{"compound": "NbO2", "space_group": "P21/c", "system": "(100) surface", "method": "r²SCAN", "surface energy [J/m2]": 1.21}